DFT results

| compound | functional | remark | shortest Al_ads–Al_surf distance [angstrom] | nearest-neighbour F_ads–Al_surf distance [angstrom] | Al-C bond length of the adsorbed species [angstrom] | longest C-C bond length in the adsorbate [angstrom] | C-H bond length of the adsorbed species [angstrom] | Al-F bond length of the adsorbed species [angstrom] |
|---|---|---|---|---|---|---|---|---|
| Al(CH3CH(CH2)CH3)2F adsorbed on Al-terminated NiAl(100) | rev-vdW-DF2 | some starts fell apart, so it may be short-lived | 2.65 | 1.81 | 2.00 | 1.53 | 1.14 | 1.92 |